First-principles data

Within r2SCAN+rVV10 on r2SCAN geometries, one impact of a neutral 50 eV Ar atom on α-SiO2(0001) (quartz) with 9.7 geminal Si–OH per nm² (incident along the normal, aimed at a point 0.1 Å from the highest Si atom, on a line that passes 1.36 Å from O at the top and 1.42 Å from O 0.2 Å below the top, slab at 0 K, at the moment of the greatest force on the projectile) (remark: not checked against measurements; one trajectory, not a mean) is found to have a potential energy relative to the slab at rest and the projectile at infinity of 22.74 eV.